DFT results

InGaAs2 [P3m1], +2.4% biaxial strain in the (10-10) plane / GFN1-xTB (tight binding) / V/N: 26 A^3/atom
B2ClBr5 [Pm] / HSE06+D3 / V/N: 34 A^3/atom
ZnSbSe2I [C2/m, #12] / SevenNet-0 (machine-learned potential) (remark: doubtful: it relaxed to a cell whose proportions differ from the given one's by over 8%) / Voigt–Reuss–Hill shear modulus: 5.52 GPa / aggregate Young's modulus Y (VRH): 14.35 GPa / Hill-averaged Poisson ratio: 0.300 / polycrystalline longitudinal sound velocity: 1.901 km/s / aggregate shear-wave velocity VS: 1.017 km/s / ΘD (elastic): 109.6 K
Au4Ag2Li3 [C2/m, #12], at the lattice parameters of Au4Cu2Li3 / DFT-PBEsol / density of states N(E) averaged over approximately EF ± 0.2 eV: 0.237 states/eV per atom
MgGeO3 [P21/m, #11], at 1 GPa / OFR2 / mh* (harmonic average over directions): 3.377 mₑ
Pb2Ti4O9F2 [C2/m, #12], (010) biaxial strain, ε = -1% / DFT-r2SCAN / V/N: 12 A^3/atom
Y3Cu2Pd2Ga4 [Cm, #8], biaxially strained by +4.5% in the (001) plane, cell otherwise fixed / DFT-r2SCAN / density of states N(E) averaged over approximately EF ± 0.4 eV: 0.581 states/eV per atom / strain energy: 43.51 meV per atom / ⟨σ∥⟩ (tension positive): 7.629 GPa
Zn2Hg2SSe3 [P3m1, #156], (0001) biaxial strain, ε = +1.6% / DFT-HSE06 / computed E_gap: 0.8 eV